| formula | system | theory | remark | result |
|---|---|---|---|---|
| zinc-blende SiGe | Ni$_\text{Si}$ defect, ordered alloy, total magnetic moment 1 μB for q = +1 and 2 μB for q = 0 | HISS + one-dimensional multiphonon theory with HSE06 coupling | the same atoms are lower as another defect; the spin is unsure; a real capture probably passes through an excited state; such values missed their lab check badly, and real capture can be far faster | hole trapping cross-section at 300 K, direct multiphonon mechanism, trap charge 0 before capture 8.6e-14 cm² |
| pristine Cu$_2$O(111) | ordered monolayer of the phosphonic acid C11H23O3P (R-PO(OH)2 → RPO3H* + H*, R = undec-10-enyl, H* on a surface anion), coverage 4.84 molecules nm⁻², 3 per surface cell | rev-vdW-DF2 | this kind of calculation missed its lab check; a non-stoichiometric surface may be more stable; not every molecule is bonded to the surface; protons moved, so the layer isn't quite the equation's product; includes a rearrangement of the surface | monolayer thickness (top atom of the uncoated surface to top atom of the molecules, excluding H) 14.4 angstrom |
| polar Pca2₁ HfO$_2$ containing Sr on 3.12% of cation sites together with compensating O-site vacancies on 1.56% of O sites | (111) layer under equibiaxial strain of -1%, one Hf$_{31}$SrO$_{63}$ special quasi-random cell, domain-wall-free switching with interchange of spacer and polar sublayers | HSE06 on r2SCAN+rVV10 geometries | not checked against measurements | polarisation switching barrier 66.2 meV per formula unit |
| 6-atom Pd cluster on the unpassivated (001) surface of β-Mo$_2$N-type tetragonal W$_2$N | prior to any reaction with the substrate | DFT-PBEsol | the same calculation in r2SCAN+rVV10 missed its lab check; the surface is metastable, as it has a lower form; the flat form isn't level | energy of the heaped or upright form less the flat-lying form 1.30 eV |
| 3C-SiC (F-43m) with Sb on 3.7% of the C sites (1.8×10²¹ cm⁻³) | periodic array of neutral dopants, at the undoped r2SCAN lattice, no spin-orbit coupling | DFT (r2SCAN) | not checked against measurements | conduction-band shift ΔE$_c$ relative to the undoped crystal, aligned at the host cores -0.180 eV; band-unfolding weight of the CBM state 94 %; Sb character of the CBM 5.5 % |
| an O vacancy near the interface of amorphous SiO2 on amorphous InGaZnO4 (model 2) | 0.5 Å into the amorphous InGaZnO4 from interface 2, at a site bonded to 2 In + 1 Si | HISS | one site in one model; one charge is only metastable; the glass itself may hold the carrier; the defect moves or rebonds away from this site; not converged with the cell's size; a lower structure may be missing; the same calculation in HSE06 missed its lab check | +2/0 CTL referenced to the VBM of amorphous InGaZnO$_4$ 3.67 eV |
| Ru-covered RuAl(100) surface with Al termination (atomic Ru adlayer) | cell cross-section 1.07 nm^2 | rev-vdW-DF2 | not checked against measurements; lies above a mixture of thinner and denser layers in rev-vdW-DF2 | adsorbate formation energy averaged over the layer, 3.7 nm⁻², taking Ru(s) as the zero of energy for Ru 1.25 eV; adsorbate formation energy averaged over the layer, 5.6 nm⁻², taking Ru(s) as the zero of energy for Ru 1.16 eV; adsorbate formation energy averaged over the layer, 7.4 nm⁻², taking Ru(s) as the zero of energy for Ru 1.08 eV; adsorbate formation energy averaged over the layer, 9.3 nm⁻², taking Ru(s) as the zero of energy for Ru 0.98 eV; adsorbate formation energy averaged over the layer, 14.9 nm⁻², taking Ru(s) as the zero of energy for Ru 0.72 eV; adsorbate formation energy averaged over the layer, 18.6 nm⁻², taking Ru(s) as the zero of energy for Ru 0.60 eV |
| formation of CH* and H* from CH$_2$* on the Mo/N-terminated β-Mo$_2$N(001) slab | - | r2SCAN+rVV10//rev-vdW-DF2 | the same calculation in rev-vdW-DF2 missed its lab check | activation energy from the adsorbed reactant 0.08 eV |
| bare monoclinic ZrO2(-111) | etch step HCl(g) → Cl (on 1 Zr) + H (on 1 O) (HCl splitting its H-Cl bond, starting over Zr and O), 1.33 nm² cell | rev-vdW-DF2//r2SCAN+rVV10 | not checked against measurements | energy of the product relative to the separated reactants -1.81 eV |
| a-InGaZnO$_4$ (low density, 5.53 g/cc) | Ga atom (bonded to 4 O at 1.84 to 1.91 Å), sample 8, generated by quenching, no defect introduced | r2SCAN with semicore states | such values missed their lab check; a learned potential made the glass | gallium-71 quadrupolar coupling C_Q 13.2 MHz |
| Al-terminated Al$_3$Ta(110) slab with P substituted at one Al site 5.3 Å below the surface | - | rev-vdW-DF2 | - | z(P) − z(top atoms of clean surface) -5.34 angstrom; off-site displacement of P 0.00 angstrom; d$_{min}$(P–Al) 2.70 angstrom; d$_{min}$(P–Ta) 2.78 angstrom; partial charge on P from Bader analysis -1.44 e; maximum host-atom displacement Δr$_{max}$ 0.09 angstrom |
| rock-salt MgO Σ3 (22$\bar{1}$)/(001)[1$\bar{1}$0] asymmetric tilt grain boundary | - | DFT-PBEsol | not checked against measurements | GBE (grain boundary energy) 2.311 J/m² |
| Si-I | B$_\text{Si}$–Mn$_\text{i}$ center, charge +1, spin 5/2, about C3v symmetry, nucleus: Si with 4 Si at 2.36 to 2.42 Å and 1 Mn at 2.82 Å, 2.82 Å from the atom with the most spin, mean of 3 alike | PBEsol on HSE06 geometries | the isotropic part lacks core polarization | Si-29 contact hyperfine constant -4.16 MHz; silicon-29 dipolar hyperfine coupling constant (A∥ − A$_{iso}$)/2 -1.07 MHz |
| amorphous Ga-Zn oxide (Ga:Zn = 1:5) | Zn atom (neighbours O at 1.96, 2.03 and 2.03 Å; H at 1.65 Å; nearest metal Zn at 2.77 Å; 1.65 Å from the defect) at interstitial H (charge -1; as H on metal; nearest metals Zn at 1.6 Å, Zn at 1.8 Å, Zn at 2.6 Å, Ga at 2.9 Å and Zn at 3.2 Å) | HSE06 on r2SCAN geometries | such values missed their lab check; a learned potential made the glass; usually not the lowest form at this charge | ⁶⁷Zn C_Q 19.3 MHz; η (EFG) 0.34 |
| gaseous CCl | name: chloromethylidyne radical | CCSD(T)//ωB97X-D3(BJ) | - | AIE 8.79 eV; adiabatic electron affinity (AEA) 1.16 eV |
| CdCl2-type CoCl$_2$ | - | RPBE//rev-vdW-DF2 | not checked against measurements; open d shells are described poorly without a U | enthalpy of formation at 298 K from solid Co and Cl$_2$ gas at 1 bar (harmonic approximation) -0.539 eV per atom |
| aqueous equilibrium [NbO(OH)4(H2O)]⁻ + C2H5NO2 ⇌ [NbO(C2H4NO2)(OH)3]⁻ + 2 H2O | ligand, in any protonation state: glycinate | r2SCAN-D4/SMD//B3LYP-D4 with 12 explicit outer waters | not checked against measurements, and ωB97M-V/SMD's mean absolute error on binding constants is 1.8 log units | log K at 25 °C 1.1 |
| gaseous MoMeF5 | name: pentafluoro(methyl)molybdenum | ωB97M-V//ωB97X-D3(BJ) | - | Mo 4d weight in the excess-electron MO of the relaxed anion 68 %; F 2p weight in the excess-electron MO of the relaxed anion 23 %; proportion of the added electron's orbital lying outside the occupied shells of the free atoms at the optimized anion geometry 5 %; r$_{rms}$ of the extra electron's orbital in the relaxed anion 1.3 angstrom |
| cyclo[CH2CH2CH2CH2CH2] adsorbed on Mo(110) | - | RPBE//rev-vdW-DF2 | the same calculation in rev-vdW-DF2 missed its lab check | surface binding energy of the adsorbate, E$_b$ (negative if bound) 0.31 eV; E$_f$ (vs. CH$_4$(g), H$_2$(g)) 4.41 eV |
| gaseous Zn(vinyl)2 | name: divinylzinc | ωB97M-V//ωB97X-D3(BJ) | not checked against measurements; the ion is at best metastable | adiabatic electron affinity (AEA) -0.35 eV; anion VDE 0.42 eV |
| gas-phase reaction MoCl6 → MoCl5 + Cl | - | ωB97M-V//PBE0-D3(BJ) | - | DH_298 (bond dissociation enthalpy) 90.9 kJ mol⁻¹; Gibbs free energy change of the reaction at 298 K and 1 bar 45 kJ mol⁻¹; Gibbs free energy change of the reaction at 500 K and 1 bar 13 kJ mol⁻¹; Gibbs free energy change of the reaction at 700 K and 1 bar -19 kJ mol⁻¹ |
| isolated Sn⁰–Te⁰ atom pair | lowest electronic state located, positive if the negative end points away from Te | scalar-relativistic r2SCAN | - | μ at 1.4 Å separation 1.11 D; μ at 1.5 Å separation 1.02 D; μ at 1.6 Å separation 0.89 D; μ at 1.8 Å separation 0.46 D; μ at 2 Å separation -0.17 D; μ at 2.2 Å separation -0.95 D |
| C substituting for one Ru atom 2.3 Å beneath the stepped Ru(10$\bar{1}$5) surface | C moves off-site on relaxation | rev-vdW-DF2 | - | z(C) − z(top atoms of clean surface) -0.34 angstrom; off-site displacement of C 2.34 angstrom; d$_{min}$(C–Ru) 1.97 angstrom; partial charge on C from Bader analysis -0.67 e; maximum host-atom displacement Δr$_{max}$ 0.08 angstrom |
| monoclinic (P21/c) ZrO2 with Y on 6.25% of the cation sites and compensating vacancies on 1.56% of the O sites | clamped to the polar phase's (001) plane at +3% biaxial strain, in its own lowest orientation, one quasi-random Zr30Y2O63 cell | DFT-PBEsol | not checked against measurements | computed VBM–CBM gap (counting any defect levels) 3.63 eV |